First-principles data

According to r²SCAN, AsCs₄MgP (R3m) has an electron effective mass m* of 0.27 m_e. According to HSE, K₄PbSe₂SnTe₂ (Pm) has an electron effective mass m* of 0.36 m_e. According to r²SCAN, Cu₄GeMg₂S₆Se₂Si (Cm) has an electron effective mass m* of 0.28 m_e. According to TASK, scheelite-type SrMoO4 (I41/a) has an electron effective mass m* of 2.92 m_e. According to GGA-PBEsol, Br₂CaHg (R3̄m) has an electron effective mass m* of 0.32 m_e. According to r²SCAN, GeO₄Rb₄ (P1̄) has an electron effective mass m* of 0.40 m_e. According to r²SCAN, CdF₆NiRb₂ (Fm3̄m) (remark: not the ground state) has an electron effective mass m* of 1.37 m_e. According to LDA, Cu₂SSe₃SiZn (Cm) has an electron effective mass m* of 0.10 m_e. At the GGA-PBEsol level, La₂LuNbO₇ (Ama2) (remark: doubtful) shows an electron effective mass m* of 1.95 m_e. According to TASK, Ga₂GeTe (I4̄2d) has an electron effective mass m* of 0.07 m_e. According to LDA, AlAsGaInP₂ (C2) has an electron effective mass m* of 0.08 m_e. At the r2SCAN-L level, InGa4BP6 (Cm) shows an electron effective mass m* of 0.22 m_e. According to rev-vdW-DF2, an ultrathin sheet of 2H-Te₂W (P6₃/mmc) (2L) (remark: doubtful) has an electron effective mass m* of 0.46 m_e. At the GGA-PBEsol level, Br₆Cs₂MnSr (P3̄m1) shows an electron effective mass m* of 2.05 m_e. At the rVV10 level, an ultrathin sheet of At₃Sb (R3̄) (3L) shows an electron effective mass m* of 0.20 m_e. According to r²SCAN, ordered Si₀.₆₂₅Ge₀.₃₇₅N₂ (P1̄) has an electron effective mass m* of 0.44 m_e. According to r2SCAN+rVV10, an ultrathin sheet of ordered Sn₀.₅Ge₀.₅Se (P2₁/c) (2L) has an electron effective mass m* of 0.26 m_e. At the LDA level, a sheet of In5Ga3Te4Se4 (Cm) (1 layer) shows an electron effective mass m* of 0.32 m_e. According to optB88-vdW, BaCl₄Pb (P4/mmm) has an electron effective mass m* of 0.44 m_e. According to rVV10, an ultrathin sheet of LiCN₄H₂O (P1̄) (2L) has an electron effective mass m* of 4.93 m_e. At the HSE level, AlAs₃BGa (Cm) (remark: doubtful) shows an electron effective mass m* of 0.33 m_e. According to r2SCAN+D3(BJ)-ATM, SSeSn (C2/m) (remark: doubtful) has an electron effective mass m* of 0.59 m_e. According to r²SCAN, CdO₇PbTa₂ (Imma) has an electron effective mass m* of 0.78 m_e. According to LDA, Br₂Cl₄Cs₂Sn (I4/mmm) has an electron effective mass m* of 0.53 m_e. At the GGA-PBEsol level, Pb₅SSe₂Te₂ (C2/m) (remark: doubtful: it relaxed to a cell whose proportions differ from the given one's by over 8%) shows an electron effective mass m* of 0.12 m_e. According to rVV10, GeI₆Mn₂ (P3̄1m) (remark: not the ground state; doubtful) has an electron effective mass m* of 2.88 m_e. At the optB86b-vdW level, IrSeSn (P2₁/c) shows an electron effective mass m* of 2.33 m_e. According to PBEsol+D3(BJ), H₃Lu₃Se₂Te (R32) has an electron effective mass m* of 0.22 m_e. At the r2SCAN+D3(BJ) level, an ultrathin sheet of SSb₂Te₂ (Pm) (1-layer) shows an electron effective mass m* of 0.15 m_e. At the HSE06+D3(BJ) level, PSe₄Y (P1̄) shows an electron effective mass m* of 0.65 m_e. At the LDA level, an ultrathin sheet of Mo₂SSe₅W (Cm) (2L) (remark: doubtful) shows an electron effective mass m* of 0.69 m_e. According to LDA, an ultrathin sheet of BiSb₂ScSe₆ (Cm) (1-layer) has an electron effective mass m* of 0.19 m_e.